* AcLaSeTe3Tl2 (Pm): r2SCAN bulk elastic modulus 28 GPa
* Co7NiPd2 (P3m1): HSE06 (remark: doubtful: it includes the strain energy of another functional's geometry) E_f -0.06 eV/atom
* In4Ga3AlAs8 (Pm): r2SCAN unit-cell edge length a 5.898 Å, cell length b 4.156 Å, c 16.64 Å
* marcasite-type ruthenium dinitride(100) slab, 8.1 Å film: HSEsol+SOC work function 4.58 eV
* Co7CrRh (Imm2): MACE-MPA-0 (machine-learned potential) isotropic shear modulus μ (Hill approximation) 110.3 GPa, Hill-averaged Young's modulus 279.8 GPa, maximum zone-centre phonon frequency ω_max of the modelled cell 228.5 cm-1, mixing enthalpy with respect to I4/mmm CrRh8 and I4/mmm CrCo8 22.95 meV atom⁻¹, VRH Poisson's ratio 0.268, polycrystalline longitudinal sound velocity 6.141 km/s
* potassium monophosphide (KP) (P212121), (100)-oriented surface, 12.0 Å film: SCAN electron affinity (EA) 2.43 eV
* orthorhombic copper germanium selenide(010) slab, 17.5 Å film: LDA calculated band gap 0.00 eV; vs measured: bulk Cu2GeSe3 (Imm2): band gap 0.78 eV (direct)
* BGaPSb (P3m1), neutral point defect Sb_B, 36-atom cell, from the pure elements: TM (remark: doubtful: it includes the strain energy of another functional's geometry) formation energy E_f 2.26 eV
* F3MgTl (Pm-3m): PBE0 calculated maximum gap around the Fermi energy 5.942 eV, calculated HOMO-LUMO gap 5.942 eV
* Ir3Cu4Al3 (P2/m), (100) surface, 5.6 Å film: HSE06 calculated band gap 0.00 eV
* Hf3Si2 (P4/mbm), point defect Nb_Hf (6-fold site), 4.17% Nb: r2SCAN+SOC density of states within about 0.4 eV of the Fermi energy 0.608 states/eV per atom
* Al3Au2GaTi2 (Fmmm): PBEsol E_f -0.53 eV/atom